1. KLiInBr3 (P21/m): r2SCAN+rVV10 band centre from the valence band top (filled shells, Br 4p) -2.24 eV
2. CsMnAmSe3 (Cmcm): r2SCAN+rVV10 band centre from the valence band top (filled shells, Am 5f) -0.85 eV, electrons per atom (filled shells, Se 4p) 4.8, band centre from the valence band top (filled shells, Se 4p) -2.42 eV
3. ZnAl2Te4 (zinc aluminum telluride) (I-4): r2SCAN+rVV10 band centre from the valence band top (filled shells, Te 5p) -2.24 eV
4. CsTlPbBr6 (P312): r2SCAN+rVV10 band centre from the valence band top (filled shells, Pb 6s) -6.09 eV, electrons per atom (filled shells, Pb 6p) 1.3, electrons per atom (filled shells, Br 4p) 5.4, band centre from the valence band top (filled shells, Br 4p) -1.36 eV
5. K2GeSe3 (P-1): r2SCAN+rVV10 band centre from the valence band top (filled shells, Se 4p) -1.39 eV
6. Th3Bi4 (I-43d): r2SCAN+rVV10 band centre from the valence band top (filled shells, Bi 6p) -2.31 eV
7. Cs2ZrTe3 (Cmcm): r2SCAN+rVV10 band centre from the valence band top (filled shells, Te 5p) -1.74 eV
8. La2MgZnSe5 (Cmc21): r2SCAN band centre from the valence band top (filled shells, Se 4p) -2.23 eV
9. Ga2TeSeS (Cc): r2SCAN+rVV10 band centre from the valence band top (filled shells, Te 5p) -2.42 eV, electrons per atom (filled shells, Se 4p) 4.5, band centre from the valence band top (filled shells, Se 4p) -2.07 eV, electrons per atom (filled shells, S 3p) 4.5, band centre from the valence band top (filled shells, S 3p) -3.49 eV
10. Rb2Pb2Se2S (C2/m): r2SCAN+rVV10 band centre from the valence band top (filled shells, Se 4p) -1.96 eV, electrons per atom (filled shells, S 3p) 5.0, band centre from the valence band top (filled shells, S 3p) -1.46 eV
11. GdCrS3 (Pnma): r2SCAN band centre from the valence band top (filled shells, S 3p) -3.33 eV
12. KPbMnCl5 (C2/c): r2SCAN+U+rVV10 band centre from the valence band top (filled shells, Mn 3d) -2.75 eV, electrons per atom (filled shells, Cl 3p) 5.6, band centre from the valence band top (filled shells, Cl 3p) -2.06 eV
13. HgGeI4 (C2/m): r2SCAN+rVV10 band centre from the valence band top (filled shells, I 5p) -1.96 eV
14. AgBiSeS (P63mc): r2SCAN+rVV10 band centre from the valence band top (filled shells, Se 4p) -2.40 eV, electrons per atom (filled shells, S 3p) 4.7, band centre from the valence band top (filled shells, S 3p) -2.77 eV
15. K2NaInBr6 (P21/c): r2SCAN+rVV10 band centre from the valence band top (filled shells, Br 4p) -0.90 eV
16. Ba2InCrTe5 (Cmc21): r2SCAN+rVV10 band centre from the valence band top (filled shells, Cr 3d) -2.20 eV, electrons per atom (filled shells, Te 5s) 1.8, band centre from the valence band top (filled shells, Te 5s) -10.66 eV, electrons per atom (filled shells, Te 5p) 4.8, band centre from the valence band top (filled shells, Te 5p) -2.19 eV
17. AgUI6 (P-31m): r2SCAN+rVV10 band centre from the valence band top (filled shells, I 5p) -1.84 eV
18. K2Gd2Sb2Se9 (C2/m): r2SCAN+rVV10 band centre from the valence band top (filled shells, Sb 5s) -8.52 eV, electrons per atom (filled shells, Sb 5p) 2.5, electrons per atom (filled shells, Se 4p) 4.5, band centre from the valence band top (filled shells, Se 4p) -2.44 eV
19. Ag2SiTeS4 (P1): r2SCAN+rVV10 band centre from the valence band top (filled shells, Te 5p) -3.33 eV, electrons per atom (filled shells, S 3p) 4.7, band centre from the valence band top (filled shells, S 3p) -3.23 eV
20. LiBaLuS3 (Cmcm): r2SCAN band centre from the valence band top (filled shells, S 3p) -1.70 eV
21. RbLiNpS3 (Cmcm): r2SCAN+rVV10 band centre from the valence band top (filled shells, S 3p) -1.88 eV
22. Y2GeI2 (R-3m): r2SCAN+rVV10 band centre from the valence band top (filled shells, I 5p) -3.50 eV
23. KAgPuTe3 (Cmcm): r2SCAN+rVV10 band centre from the valence band top (filled shells, Pu 5f) -1.35 eV, electrons per atom (filled shells, Te 5s) 1.7, band centre from the valence band top (filled shells, Te 5s) -10.42 eV, electrons per atom (filled shells, Te 5p) 4.5, band centre from the valence band top (filled shells, Te 5p) -1.83 eV
24. Ag5BiS4 (Pmmn): r2SCAN band centre from the valence band top (filled shells, S 3p) -3.36 eV